Computed values

We ran r²SCAN+rVV10 on rescaled rev-vdW-DF2 geometries on one tantalum atom incorporated in gamma-phase TiAl at the aluminum lattice site 2.7 Å below the (110) surface terminated by aluminum (indices of the four-atom cell) (remark: the same calculation in rev-vdW-DF2 missed its lab check on pure metals; the slab may have a lower magnetic state) and found that its substitution energy (Ta taken from solid Ta, Al returned to solid Al) is 1.28 eV and its segregation energy (from the like site 5.5 Å deep, negative if this site is favored) is 0.07 eV. We ran r²SCAN on Cl-doped Cu(111)/bcc Ta(110) coincidence interface (one solute atom per 0.78 nm², matched at 14:10 surface cells, rotated by 10.2°, Ta strained by 3.1% and -2.7%) (remark: not checked against measurements; an idealized interface, with no sites tried inside the Ta; the conductor would break within itself first) and found that its free-surface segregation energy from a substitutional site in bulk Cu (negative if bound) (solute on the Cu fracture surface) is -3.81 eV.